CH<sub>2</sub>OH on N(CH<sub>3</sub>)<sub>2</sub>/Mo(321) at a precoverage of 3.6 N(CH<sub>3</sub>)<sub>2</sub>/nm², 1.11 nm² cell by rev-vdW-DF2 -> Bader charge on the adsorbate (net) -0.46 e, Δφ on adsorption -0.05 eV, top harmonic vibrational frequency of the adsorbed species 3064 cm⁻¹
C<sub>2</sub>H<sub>5</sub> on PF<sub>3</sub>/Ir(111) at a precoverage of 2.9 PF<sub>3</sub>/nm², 1.03 nm² cell by rev-vdW-DF2 -> Bader charge on the adsorbate (net) -0.05 e, Δφ on adsorption -0.21 eV, top harmonic vibrational frequency of the adsorbed species 2990 cm⁻¹